Computed values

insertion reaction NbCl5 + SiH2 → Nb(SiH2Cl)Cl4 in the gas phase by ωB97M-V//ωB97X-D3(BJ) (remark: this method missed its lab check on transition metals' reaction enthalpies) -> reaction enthalpy ΔH_r (298 K) -227.8 kJ/mol, Gibbs free energy change for the reaction at 100 °C and 1 bar -171.1 kJ/mol, Gibbs free energy change for the reaction at 200 °C and 1 bar -155.7 kJ/mol, Gibbs free energy change for the reaction at 300 °C and 1 bar -140.5 kJ/mol, Gibbs free energy change for the reaction at 400 °C and 1 bar -125.3 kJ/mol
Pt(111)/w-Al0.67Sc0.33N(0001)/Pt(111) capacitor in short circuit, 8 cation planes thick, ordered alloy with zigzag chains of the rarer cation, fcc Pt strained to fit the film, abrupt single-domain model, with 2/3 N added for each outermost cation at its top interface, polarized toward the top interface by RPBE on r2SCAN+rVV10 geometries (remark: not checked against measurements; includes any change in the interface's reconstruction) -> ΔE(stoichiometric → N-rich interface), with N taken from N2 at 0 K, uncorrected 1.15 eV per N added
a free-standing (011) film of 5 cation layers cut from polar orthorhombic (Pmn21) HfO2, indexed on a 3.4 × 5.1 × 3.8 Å cell, with 4 H2O taken up on each face per 43 Å² cell, faces named by its polarization as cut by r2SCAN on r2SCAN+rVV10 geometries (remark: not checked against measurements; the film left that phase as it relaxed, and what it became depends on the search) -> surface excess energy per unit area relative to the parent crystal and gaseous H2O at 0 K, averaged over both sides -0.735 J/m², E_rel w.r.t. monoclinic P21/c bulk and H2O(g) at 0 K -74.3 meV per cation
the reaction Ti(N(CH3)2)2Cl* + AlH(CH3)2Cl* → TiH(N(CH3)2)2Cl* + Al(CH3)2Cl* on Al-terminated γ-TiAl(110) by harmonic transition-state theory on RPBE//rev-vdW-DF2 (remark: the barrier may be far too high, as the path may not begin at the reactant's lowest pose) -> 300 °C reverse rate constant per site at unit coverages, log10(k/s⁻¹) 0.3
Cu substituting for Al at the Σ3 (112)[1-10] symmetric tilt grain boundary in CsCl-type RuAl, one solute atom per 0.87 nm² by PBEsol (remark: not checked against measurements; a lower, rearranged form isn't counted) -> energy of the solute at its most stable segregation site minus that on a substitutional site in bulk RuAl -0.33 eV
gaseous GaMeEt⁺, singlet, cation of: ethyl(methyl)gallium by ωB97X-D3(BJ) -> q_Hirshfeld(Ga) 0.85 e, total Hirshfeld charge of the methyl group 0.05 e, Hirshfeld partial charge on the ethyl (Et) ligand 0.10 e
clean Pt(111) surface, one impact of a neutral 4 eV Xe atom, 45° off-normal incidence, aimed along a line 1.59 Å from one top-layer Pt atom and 1.69 Å from another, substrate temperature 0 K by r2SCAN molecular dynamics (remark: one trajectory, not a mean) -> Xe projectile depth at deepest penetration (from the topmost host atom, positive downward) -1.98 Å, minimum projectile–Pt distance along the trajectory 2.36 Å, maximum E_recoil over all Pt atoms of the slab 0.49 eV
amorphous In-Zn oxide (In:Zn = 1:3), O atom (bonded to 2 In and 2 Zn; 2.77 Å from the defect) at an O vacancy (charge +2; the missing O was bonded to 2 In and 2 Zn; nearest metals In at 2.1 Å, Zn at 2.6 Å, Zn at 2.6 Å, In at 2.7 Å and Zn at 3.2 Å) by HSE06 on r2SCAN geometries (remark: such values missed their lab check; a learned potential made the glass; includes a lasting rearrangement of the glass) -> ¹⁷O NMR quadrupolar coupling parameter C_Q 3.80 MHz